an interstitial O2 molecule in amorphous InGaZnO4 of low density (4.75 g/cm³), at a site beside a void where it rests at charge 0 as a triplet O2 molecule, with O bonded to no metal, and O bonded to no metal by HSE06 (remark: a learned potential made the glass; not checked against measurements, and a related check on crystals missed; one site in one model) -> transition level below conduction band (0/-2) 0.28 eV, transition level below conduction band (0/-1) 0.43 eV, transition level below conduction band (-1/-2) 0.13 eV